Calculated properties

We ran PBEsol on a (010) slab of Ti₂VSi₂Ge [Cmmm] (12.8 Å film) and found that its electron work function is 3.90 eV.
We ran LDA on a (001) slab of Ti₂As (about 14 Å thick, with V for the outermost Ti) and found that its electron work function is 3.87 eV.
We ran PBEsol on Ga₃Al₂P₄Sb [Cm] (remark: doubtful) and found that its direction-averaged hole mass mh (harmonic mean) is 0.281 m₀.
We ran RS-DDH on NaCaLuH₆ [P6̄] and found that its calculated max. energy gap near EF is 4.881 eV and its calculated electronic gap between occupied and empty levels is 4.881 eV.
When the (11-20) surface of ZnInPS [R3m] (4.0 Å film) is calculated with PBEsol, the electron affinity (EA) is 3.52 eV.
When magnesium replacing indium in Cu₂In [Fd3̄m] (1 in 8) is calculated with r²SCAN (remark: doubtful), the ΔE_sub is -0.42 eV.
We ran BEEF-vdW on the (100) surface of ScNiSi3 [Cmmm] (7.6 Å film) and found that its calculated band gap is 0.00 eV.
When PtNi₂Cu₃ [Cm] is calculated with PBEsol, the Debye temperature from elastic constants is 369.5 K.
When antimony replacing titanium in Tl₃TiOF₅ [P1] (1 in 4) is calculated with LDA (remark: doubtful: it includes the strain energy of another functional's geometry), the ΔE_sub is 7.57 eV.
We ran MACE-MPA-0+D3(BJ) (machine-learned potential) on CdGa2GeN4 [I-42m] and found that its polycrystalline shear modulus in the Voigt-Reuss-Hill approximation is 81.29 GPa, its Young's modulus (Voigt–Reuss–Hill average) is 209.8 GPa, its elastic tensor component C11 is 232.4 GPa, its elastic tensor component C12 is 138.4 GPa, its elastic tensor component C13 is 136.9 GPa and its elastic tensor component C33 is 215.4 GPa.
When Zn4TeSe3 [I4mm] is calculated with r²SCAN+rVV10, the average volume per atom is 23.8 A^3/atom.
When iridium replacing vanadium in lutetium orthovanadate [C2/c] (1 in 4) is calculated with r²SCAN, the cell parameter a is 7.349 Å, the unit-cell parameter b is 10.88 Å, the c is 4.909 Å, the ⟨dNN⟩ (dopant site, 4-fold coordination) is 1.911 Å and the per-atom volume change ΔV/V0 is 0.677 %.
We ran AM05 on cobalt replacing niobium in Nb₃Al₂C [P4₁32] (1 in 12) (remark: doubtful: it includes the strain energy of another functional's geometry) and found that its ΔE_sub is 1.60 eV.
We ran r²SCAN on a (100) slab of PdTl₂Br₂Cl₄ [I4/mmm] (6.9 Å film) and found that its electron affinity (EA) is 6.10 eV.
We ran HSE06 on the (001) surface of YPdGa [Pnma] (3.8 Å film) and found that its density of electronic states g(E) within roughly 0.2 eV on either side of the Fermi level is 0.603 states/eV per atom.
We ran r²SCAN+SOC on a (100) slab of Zr₃TiN₄ [I4/mmm] (6.7 Å film) (remark: doubtful) and found that its density of electronic states g(E) within roughly 0.2 eV on either side of the Fermi level is 0.391 states/eV per atom.
We ran r²SCAN on Hf₃Ti₅Si₈ [Pm] and found that its cell parameter a is 6.660 Å, its unit-cell parameter b is 3.686 Å and its c is 10.16 Å.
When neutral antisite cobalt on the molybdenum sublattice in TaMoCo₄ [C2/m] (36-atom cell) is calculated with r²SCAN, the density of electronic states g(E) within roughly 0.4 eV on either side of the Fermi level is 1.086 states/eV per atom, the spin polarisation near the Fermi level is -20.51 %, the total spin moment ms of the cell is 46.68 Bohr magnetons and the largest atomic spin magnetic moment is 1.887 Bohr magnetons.
We ran PBEsol on Sc3Ni3LiZn2Al3 [Imm2] and found that its density of electronic states g(E) within roughly 0.4 eV on either side of the Fermi level is 0.511 states/eV per atom, its polycrystalline shear modulus in the Voigt-Reuss-Hill approximation is 52.53 GPa, its Young's modulus (Voigt–Reuss–Hill average) is 136.1 GPa, its highest Γ-point phonon frequency of the simulation cell is 450.7 cm-1, its enthalpy of mixing ΔH_mix from the F4̄3m end members ScNiZnAl and ScNiLiAl is -6.706 meV atom⁻¹ and its Poisson's ratio (Hill) is 0.295.
When a (110) slab of Zr₂Ti₂VN₅ [I4mm] (8.7 Å film) is calculated with r²SCAN, the γ_surf is 1.28 J m⁻².
When the neutral platinum vacancy (next to 6 Ag and 6 Pt) in Pt₇Ag₅ [C2/m] (36-atom cell) is calculated with HSE06, the density of electronic states g(E) within roughly 0.4 eV on either side of the Fermi level is 0.468 states/eV per atom.
When the neutral iodine vacancy in Rb₂ThCl₂I₄ [C2/m] (36-atom cell, from the pure elements) is calculated with TM (remark: doubtful: it includes the strain energy of another functional's geometry), the ΔEf is 3.59 eV.
When BaAgF₅ [P1̄] is calculated with r²SCAN (remark: doubtful), the direction-averaged hole mass mh (harmonic mean) is 6.998 m₀.
We ran SevenNet-0 (machine-learned potential) on the neutral silver vacancy in BaAgGa₆ [P4/mmm] (32-atom cell, from the pure elements) and found that its ΔEf is 0.38 eV.
When the (101) surface of NbFe4Pt5 [P4/mmm] (10.8 Å film) is calculated with HSE06, the density of electronic states g(E) within roughly 0.2 eV on either side of the Fermi level is 0.351 states/eV per atom, the spin polarisation near the Fermi level is -14.86 % and the largest atomic spin magnetic moment is 3.664 Bohr magnetons.
When antimony replacing silicon in Sc₂Rh₅B₂Si [P4/mbm] (1 in 4) is calculated with PBEsol, the density of electronic states g(E) within roughly 0.4 eV on either side of the Fermi level is 0.266 states/eV per atom.
When MgY₂Ag [Fm3̄m] is calculated with r²SCAN+D3(BJ)+SOC, the density of electronic states g(E) within roughly 0.4 eV on either side of the Fermi level is 0.885 states/eV per atom.
We ran HSE06 on CoPTe [P2₁3] and found that its calculated minimum direct band gap is 1.358 eV and its direction-averaged hole mass mh (harmonic mean) is 0.268 m₀.
We ran HSE06 on a neutral Y-on-Sr antisite in SrYGa [P4/nmm] (24-atom cell) and found that its density of electronic states g(E) within roughly 0.4 eV on either side of the Fermi level is 0.376 states/eV per atom.
We ran r²SCAN+D3(BJ) on a sheet of Sn4PtS8Se2 [Cm] (1 layer) and found that its cleavage energy Ecl is 0.29 J m⁻².
When nitrogen replacing sulfur (site 1 of 5) in Sn₃PtS₅Se₃ [Pm] (1 in 10) is calculated with PET-OMat-S+D3(BJ) (machine-learned potential), the ΔE_sub is 2.57 eV.
When Rb₂HgGeSe₄ [I4̄2m] is calculated with r²SCAN, the formation energy per atom is -0.84 eV/atom.